LAK + Boltzmann transport predicts that fcc aluminum (111) surface beneath a thin melt-quenched layer of SiO2 (layer coverage 38 nm⁻², mean over 2 configurations, surface supercell area 111 Å²) (remark: the same calculation in r2SCAN missed its lab check; a learned potential made the layer) has a surface diffuseness 1 − p (0 = fully specular) of 0.888 and a thickness-normalized surface resistivity contribution, Δρ·t per surface, thick film of 8.58 μΩ cm nm.
rev-vdW-DF2 gives a 3-layer stack of GaSe in AbbA CaaC AbbA stacking (stacking order: bottom → top, anions: uppercase) (remark: not checked against measurements) a separation of the closest atomic planes of layers 1 and 2 (numbered bottom to top) of 3.219 Å and a separation of the closest atomic planes of layers 2 and 3 (numbered bottom to top) of 3.219 Å.
HSE06 predicts that a vacancy–F defect pair (V_Ga–F_i) in wurtzite GaN [P63mc, hexagonal] (lowest-energy configuration for each charge state) (remark: not checked against measurements) has an ε(-1/-2) − E_VBM at ΔV/V = -1.5% (hydrostatic) of 2.016 eV, an ε(-1/-2) − E_VBM at ΔV/V = +1.5% (hydrostatic) of 1.981 eV, an ε(-1/-2) − E_VBM at -2% biaxial (001) strain of 2.038 eV, an ε(-1/-2) − E_VBM at +2% biaxial (001) strain of 1.799 eV, a Fermi level above EV at which the stable charge state changes between -1 and -2, for the lowest-energy defect orientation at -1% strain under uniaxial stress along [100] of 1.969 eV and a Fermi level above EV at which the stable charge state changes between -1 and -2, for the lowest-energy defect orientation at +1% strain under uniaxial stress along [100] of 1.968 eV.
r²SCAN predicts that an In atom (bonded to 5 O and 1 H; to 6 O without the defect; 1.88 Å from the defect) at an O vacancy holding two H (charge 0; as two H on metals; the missing O was bonded to 1 In, 1 Ga and 2 Zn; nearest metals Ga at 1.8 Å, Zn at 2.0 Å, In at 2.2 Å, Zn at 2.3 Å and In at 3.6 Å) in amorphous InGaZnO4 cooled from the melt at 270 K/ps (remark: not checked against measurements; a learned potential made the glass; with the core hole its sign may differ) has an initial-state In 1s core-level binding energy shift relative to the In average in the defect-free film of 0.19 eV and an initial-state In 1s core-level binding energy shift relative to the same atom in the defect-free structure of 0.32 eV.
PW6B95-D3(BJ)//ωB97X-D3(BJ) gives the gas-phase reaction Al(CH3)3 + cyclo[NHSiH2NHSiH2] → Al(NHSiH2NHSiH2CH3)(CH3)2 (second reactant: a molecular model of a silazane ring of two Si; surface modeled: silicon nitride) (remark: not checked against measurements; the new group bends back onto the metal, which a surface may not allow; a structure keeps a stray imaginary mode) a heat of reaction ΔH at 298 K of -161.6 kJ/mol.
HISS + transition-state theory with a kT/h prefactor predicts that an O vacancy near the interface of amorphous HfO2 on amorphous Al2O3 (0.1 Å into the amorphous Al2O3 from interface 1, total charge +1, reaction: H in the O vacancy → the vacancy + H on a nearby anion) (remark: one path at one site in one model; not checked against measurements) has a log10 of the zero-point-energy-corrected forward reaction frequency in Hz (s⁻¹) at 125 °C of -19.7, a log10 of the zero-point-energy-corrected forward reaction frequency in Hz (s⁻¹) at 400 °C of -6.2, a log10(k_rev/s⁻¹) with zero-point energy correction at 125 °C of 10.4 and a log10(k_rev/s⁻¹) with zero-point energy correction at 400 °C of 11.7.
r2SCAN + defect scattering theory gives a Ca self-interstitial (Ca_i) in Al2Ca [Fd-3m, cubic] (forcing a single Al atom off its regular site) (remark: not checked against measurements; less reliable, as a host atom has left its site) a dilute-limit defect resistivity per at.% of 25.8 μΩ cm per at.%.
a mean-field microkinetic model on RPBE//rev-vdW-DF2 (worse than guessing on published processes) predicts that thermal ALD of Ru on Ru(0001) from Ru(PF3)5, then O2, then CH3OH (doses: 10 Pa for 2 s then 100 Pa for 10 s then 100 Pa for 10 s, with 5 s purges) (remark: this model missed its lab check; no growth of Ru, with solid RuO2 favoured; that may be false, as this functional puts deposition too far uphill) has a net areal density of Ru atoms added per cycle at 100 °C of 0.00 atoms/nm², a net areal density of Ru atoms added per cycle at 200 °C of 0.00 atoms/nm² and a net areal density of Ru atoms added per cycle at 300 °C of -0.024 atoms/nm².